Calculated properties

We ran HSE06 ΔSCF on r2SCAN+rVV10 geometries on a Zr atom (bonded to 4 N, and to O of the surface) of intact adsorbed Zr(NMe2)4 on hydroxylated α-Al2O3 (0001) facet with bridge-bonded OH at a surface concentration of 15.3/nm² (adsorption density 0.73 nm⁻²) (remark: its lab check passed, but had no case like this; its calibration, in a metal, may not carry over; less sure for a transition metal in a compound) and found that its BE(Zr 3d5/2) relative to E_vac of the surface prior to adsorption (single-line experimental calibration) is 184.82 eV.

We ran PBE0-D3(BJ)//ωB97X-D3(BJ) on HfCl2⁺ formation from gas-phase HfCl2Br (e⁻ + HfCl2Br → HfCl2⁺ + Br + 2e⁻) (remark: not checked against measurements) and found that its thermochemical onset at 0 K is 11.97 eV.

When a single hydrogen atom on a perfect, unsupported hexagonal SiO2 double layer is calculated with HSE06-D3(BJ) on r2SCAN+rVV10 geometries (remark: r2SCAN+rVV10 missed the one such barrier measured; partly strain, at r2SCAN+rVV10's lattice constant), the penetration barrier through the sheet from the landing site is 0.08 eV, the ΔE from the free atom to the saddle point for through-sheet diffusion is 0.05 eV, the barrier to pass through the sheet from its deepest site is 0.15 eV and the energy relative to ½ H2 (at the transition state for passing through) is 2.31 eV.

We ran rev-vdW-DF2 on the reaction AlH(CH3)2Cl* + Cu* → Al(CH3)2Cl* + CuH* on Al-terminated θ-CuAl2(001) (remark: this method puts whole depositions too far uphill; an adsorbate has partly split; the surface itself rearranges) and found that its reaction energy relative to isolated adsorbed species, without coadsorbate interactions is -0.05 eV.

We ran r²SCAN on the Cu(111)/bcc Ta(110) CSL heterointerface containing Al (minimum-energy site, one solute / 0.78 nm², 14:10 surface supercell match, θ = 10.2°, Ta strains 3.1% and -2.7%) (remark: an idealized interface, with no sites tried inside the Ta) and found that its solute-to-nearest-Cu distance for the Al solute is 2.50 angstrom, its solute-to-nearest-Ta distance for the Al solute is 2.73 angstrom, its q_Bader of the Al solute is 1.30 e and its Voronoi volume of the Al solute is 13.4 Å3.

We ran r2SCAN ΔSCF on r2SCAN+rVV10 geometries on a surface O atom (bonded to Si, and to S of the adsorbate; 1.2 Å below the adsorbate-free surface's top heavy atom) beside adsorbed atomic S on hydroxylated α-cristobalite SiO2(101) (single silanols, 4.9 OH/nm²) (adsorption density 0.61 nm⁻²) (remark: its lab check passed, but had no case like this; at best metastable, as a reacted form is lower; a bond of the surface opens) and found that its BE(O 1s) relative to E_vac of the surface prior to adsorption (single-line experimental calibration) is 538.10 eV, its O 1s chemical shift referenced to the substrate's own O 1s line is 0.13 eV, its O 1s BE shift from the substrate line (initial-state part only) is 0.50 eV and its final-state term of ΔEB(O 1s) relative to the substrate peak is -0.37 eV.

When the reaction O-H* + Hf(MeCp)2Me2 → O-Hf(MeCp)2Me* + CH4 (Hf(MeCp)2Me2 = dimethylbis(methylcyclopentadienyl)hafnium) at a full inhibitor layer of butanethiol (bound by BuSH + OH* → C4H9S* + H2O; 3.3 per nm²) on amorphous HfO2 with 6.7 OH per nm² (1.19 nm² cell) is calculated with optB88-vdW//r2SCAN+rVV10 (remark: not checked against measurements; a surface atom is drawn up, over an unknown barrier; an unconfirmed saddle; one patch of a glass that a learned potential made), the transition-state energy referenced to the reactants at infinite separation is 1.07 eV, the reaction barrier from the adsorbed state is 2.15 eV and the TS energy on the inhibited surface relative to that on the uninhibited surface, each at its best site is 1.65 eV.

We ran r2SCAN+rVV10 on a ferroelectric Pca2_1 Hf0.5Zr0.5O2(001) film sandwiched between Ti-terminated TiN(111) electrodes under short-circuit conditions (cation-ordered monodomain film of 10 cation layers, rocksalt TiN electrodes strained to the film lattice, sharp interfaces, P relative to cubic fluorite) (remark: the same calculation in HSE06 missed its lab check; the film became distorted at an interface) and found that its φBn at the interface where P points from the electrode into the film is 0.84 eV, its electron Schottky barrier height with polarization pointing toward the interface is 0.48 eV, its hole barrier height for polarization directed away from the interface is 3.74 eV and its p-type SBH (polarization into the interface) is 4.10 eV.

When the polar orthorhombic phase (Pca21) of bulk Hf0.5Zr0.5O2 (ordered alloy, stress-free) is calculated with r2SCAN+rVV10 (remark: not checked against measurements), the spontaneous polarization normal to (111) (counted from cubic fluorite) is 31.9 μC/cm².

When the S interstitial embedded within the layer of free-standing monolayer GaS is calculated with r2SCAN+rVV10+SOC (remark: such values missed their lab check), the (-/0) level relative to the valence band maximum is 3.05 eV, the (-/0) level's depth below the conduction band minimum is -0.25 eV, the defect level ε(0/-1) with respect to the vacuum level is -3.44 eV, the (0/2+) level relative to the valence band maximum is -0.41 eV, the (0/2+) level's depth below the conduction band minimum is 3.21 eV and the defect level ε(+2/0) with respect to the vacuum level is -6.90 eV.

When an O atom (bonded to 2 Ge at 1.81 to 1.84 Å and 1 Al at 2.07 Å; at the interface) in a stack of Al2O3 on (001)-oriented Ge is calculated with r2SCAN ΔSCF on HSE06 geometries (remark: atoms' shifts narrowly missed their lab check; one small model of the interface), the ΔEB(O 1s) referenced to the average line position inside the a-Al2O3 layer is -0.03 eV.

When C on B's site in zinc-blende BP in F-43m (neutral, 1 unpaired electron, 1e20 defects/cm³) is calculated with HSE06 (partly with r2SCAN force constants) + T-matrix and Boltzmann transport (remark: the same calculation in r2SCAN missed its lab check; leaves out scattering by the defect's spin or reorientation; from a small supercell, whose images affect the defect strongly), the phonon thermal conductivity degradation (T = 300 K) is 15 % and the defect-induced thermal resistivity at 300 K is 0.33 m K/kW.

When a C atom (bonded to 3 H and C; one of 4 alike) of gaseous tetrakis(ethylmethylamido)zirconium (Zr(NEtMe)4) (molecule in vacuo) is calculated with r2SCAN ΔSCF on r2SCAN+rVV10 geometries (remark: its lab check passed, but lacked some of these elements), the binding energy Eb of the carbon 1s level with respect to the vacuum level on a scale anchored to one measured peak is 290.08 eV, the shift in C 1s core ionisation energy relative to carbon attached to 4 H in CH4 gas is -0.76 eV, the C 1s CLS in the initial-state approximation, relative to C bonded to 4 H in an isolated CH4 molecule is 0.11 eV and the C 1s BE shift due to final-state effects, referenced to C with 4 bonded H neighbors in CH4 vapor is -0.87 eV.

When 3-layer WSe2 with AbA BcB CbC stacking (anion positions in capital letters, lowest atomic plane first) is calculated with optB86b-vdW (remark: not checked against measurements), the lattice constant a (taken from the isolated layer and kept fixed) is 3.297 angstrom, the interlayer adhesion energy per interface is 25.05 meV/Å², the change in electrostatic potential from the bottom vacuum to the top vacuum is -50.7 mV and the P_2D (out of plane, positive upward) is -0.449 pC/m.

We ran RPBE ΔSCF on r2SCAN+rVV10 geometries on a C atom (bonded to 2 H and O, and to Ir of the surface) of intact adsorbed HCHO on clean Ir(111) (adsorption density 0.98 nm⁻²) (remark: not checked against measurements; at best metastable, as a reacted form is lower) and found that its shift in C 1s binding energy from that of C bonded to 2 H and O in HCHO vapor, after adding the surface's pre-adsorption work function is -4.72 eV.

We ran r2SCAN+rVV10 on one triplet O2 molecule in vitreous HfSiO4 (remark: not checked against measurements; a learned potential made the glass; the search can miss sites where the gas takes an electron or reacts; in some cells the energy may include a settling of the glass) and found that its 5-cell median of the bottleneck energy on the easiest permeation path through the glass, relative to the permeant in vacuum is 1.29 eV, its gas permeation activation barrier with zero-point vibrational energy (free gas to the highest point on the easiest path through the amorphous matrix, median for 5 cells) is 1.35 eV, its overall diffusion barrier along the optimal minimum-energy path (MEP) through the glass, referenced to the lowest-energy site (5-cell median) is 1.49 eV and its median ZPE-corrected diffusion barrier over 5 cells, from the most stable site to the highest point of the easiest path through the amorphous network is 1.51 eV.

When the gas-phase ion-pair formation e⁻ + AsH2(NCO) → AsH(NCO)⁺ + H⁻ + e⁻ is calculated with B2GP-PLYP-D3(BJ)//ωB97X-D3(BJ) (remark: not checked against measurements), the thermochemical onset at 0 K is 10.86 eV.

When the reaction MoO2Cl2 → MoO2Cl* + Cl* at a full inhibitor layer of hexafluoroacetylacetone (enol) (bound by Hhfac → C5HO2F6* + ½ H2; 2.6 per nm²) on bare Mo(110) (1.54 nm² cell) is calculated with rev-vdW-DF2//r2SCAN+rVV10 (remark: not checked against measurements; other bonds change too), the reaction energy to the adsorbed products, relative to the separated reactants is -2.10 eV.

We ran rev-vdW-DF2//r2SCAN+rVV10 on the reaction MoCl5 → MoCl4* + Cl* at a full inhibitor layer of trichloro(propyl)silane (bound by Si(nPr)Cl3 → SiC3H7* + 3 Cl*; 1.3 per nm²) on clean W(110) (simulation cell cross-section 1.48 nm²) (remark: not checked against measurements; from a constrained structure, not a true saddle; the inhibitors move aside, over an unknown barrier) and found that its transition-state energy referenced to the reactants at infinite separation is -5.13 eV and its TS energy on the inhibited surface relative to that on the uninhibited surface, each at its best site is 1.01 eV.

When the reaction 3 Rh(C2H4)2Cp(g) + 8 SiH2I2(g) → Rh3Si4(s) + 3 CpH(g) + 4 SiI4(g) + 6 C2H4(g) + 13/2 H2(g) is calculated with r2SCAN+rVV10//rev-vdW-DF2 (remark: this method missed its lab check, putting depositions too far uphill), the reaction energy from total electronic energies is -4.24 eV, the Gibbs reaction energy at 200 °C, all gases at 1 bar each is -9.31 eV, the Gibbs reaction energy at 300 °C, all gases at 1 bar each is -10.30 eV and the Gibbs reaction energy at 400 °C, all gases at 1 bar each is -11.27 eV.

We ran r2SCAN + dilute-defect thermodynamics with r2SCAN vibrations on Al on the Ni site in Al3Ni in Pnma, No. 62 (remark: not checked against measurements) and found that its lg cd at thermal equilibrium, 400 °C, stoichiometric material, cd per lattice site is -11.7, its log10 of the equilibrium defect concentration per lattice site at 400 °C with 0.2 at.% excess Al is -4.8 and its log10 of the equilibrium defect concentration per lattice site at 400 °C with 0.2 at.% excess Ni is -16.8.

When the Ge–H oxidation reaction between the germanium model cluster GeH(GeH3)2-H and H2O2 in water (single-step oxidation in 1 M etchant, 6 extra water molecules treated explicitly) is calculated with ωB97M-V/C-PCM//B3LYP-D4 (remark: this method missed its lab check; probably too high, as this functional overestimates saddles with a long O-O bond), the Gibbs energy of the transition state relative to the separated reactants (Ge-O forms, H-O forms, Ge-H breaks, O-O breaks and H transfer, 25 °C) is 181.4 kJ/mol.

When C:HfO2 in the antipolar Pbca phase, 6.25 cation% C (relaxed lattice parameters and positions (zero stress), one Hf30C2O64 SQS, no configurational averaging) is calculated with r2SCAN+rVV10 (remark: not checked against measurements), the short lattice constant of the pseudocubic cell is 5.006 angstrom, the intermediate pseudocubic lattice constant is 5.056 angstrom and the longest pseudocubic lattice constant is 5.208 angstrom.

When WO2(OH)2⁻(g) → WO(OH)2(g) + O⁻(g) is calculated with ωB97M-V//ωB97X-D3(BJ) (remark: not checked against measurements), the dissociation energy (T = 0 K) is 6.48 eV.

When the fragmentation of adsorbed CHCHCHCHC into CHCHCHC and CH adspecies on Si-terminated TiSi2(111), Strukturbericht C54 is calculated with harmonic transition-state theory on rev-vdW-DF2 (remark: this method missed its lab check on barriers; the surface itself rearranges), the 200 °C forward rate constant, log10(k/s⁻¹) is 0.7, the 300 °C forward rate constant, log10(k/s⁻¹) is 2.8, the 400 °C forward rate constant, log10(k/s⁻¹) is 4.3 and the base-10 logarithm of the per-site reverse rate constant in s⁻¹ at 300 °C and unit coverages is 3.7.

We ran HSE06 on r2SCAN geometries on an H atom (neighbours Zn at 1.64 Å (which has 3 O), In at 2.33 Å (5 O); nearest O at 2.73 and 2.73 Å) at an O vacancy holding one H (charge +1; as H on metal; the missing O was bonded to 2 In and 2 Zn; nearest metals Zn at 1.7 Å, In at 2.5 Å, In at 2.7 Å, Zn at 2.8 Å and Ga at 3.1 Å) in amorphous In-Ga-Zn-O (In:Ga:Zn = 5:1:3) (remark: such values missed their lab check, which had only other elements; a learned potential made the glass; includes a lasting rearrangement of the glass) and found that its ²H quadrupole coupling constant C_Q is 0.048 MHz and its EFG asymmetry parameter η is 0.03.

When gaseous ScCl2 (name: scandium dichloride) is calculated with ωB97X-D3(BJ), the zero-point vibrational energy (ZPVE) is 0.053 eV.

We ran RPBE//r2SCAN+rVV10 on the reaction SiH3* + H* → SiH2* + H2(g) (elimination from an adsorbed fragment; the group's H leaves with the other site's H) at two bonded surface atoms (Si-SiH3 and Si-H) on Si(110) with H termination away from the reaction site (periodic surface cell, 1.25 nm²) (remark: not checked against measurements) and found that its activation barrier is 2.47 eV.

When a kink in the A step (close-packed, with a square microfacet) on the (111) surface of Cu in Fm-3m (unreconstructed, from the vicinal (659) surface with kinks 8.8 Å apart and terraces 8.3 Å wide) is calculated with r2SCAN+rVV10 on rescaled PBEsol geometries (remark: this method missed its lab check), the kink creation energy is 139 meV, the average thermal kink spacing estimated at 25 °C for non-interacting kinks is 28 nm, the average thermal kink spacing estimated at 200 °C for non-interacting kinks is 4.1 nm and the average thermal kink spacing estimated at 400 °C for non-interacting kinks is 1.6 nm.

We ran GGA-PBEsol on a 6-atom Sb cluster on a free monolayer of MoS2, with one top S in 16 missing (lowest form found, unreacted with the surface) (remark: the same calculation in r2SCAN+rVV10 missed its lab check; each separated part has a vacancy of its own) and found that its energy per atom to break the cluster up completely into isolated adatoms on the surface is -0.70 eV, its dissociation energy for loss of one atom as an isolated adatom is -0.64 eV, its E_frag (4 + 2 atoms, fragments adsorbed) is 0.66 eV and its E_frag (3 + 3 atoms, fragments adsorbed) is 1.29 eV.

We ran GGA-PBEsol on diffusion of interstitial B in orthorhombic NiSi in Pnma, No. 62 (path: the lowest for long-range travel along one line) (remark: a rival form or path lies close; not checked against measurements) and found that its migration energy Em at ΔV/V0 = -1.5% (hydrostatic) is 1.091 eV, its migration energy Em at ΔV/V0 = +1.5% (hydrostatic) is 0.943 eV, its activation energy for migration under -2% biaxial strain in the (001) plane is 1.103 eV, its activation energy for migration under +2% biaxial strain in the (001) plane is 0.968 eV, its diffusion barrier under uniaxial [100] loading, strain -1% is 1.048 eV and its diffusion barrier under uniaxial [100] loading, strain +1% is 0.984 eV.

When H⁻ formation from gaseous GeHBr by electron-induced ion-pair dissociation, leaving GeBr⁺ is calculated with r2SCAN-D4//ωB97X-D3(BJ) (remark: not checked against measurements), the thermochemical onset at 0 K is 9.41 eV.